Simulation summary

Q: What does r²SCAN give for an O atom (bonded to 2 In, 1 Ga and 1 Zn at 1.89 to 2.43 Å) in amorphous InGaZnO₄ cooled from the melt at 3 K/ps (pristine, quenched model 5) (remark: such values missed their lab check; a learned potential made the glass)?
A: The ¹⁷O C_Q is 3.11 MHz and the electric field gradient asymmetry parameter is 0.30.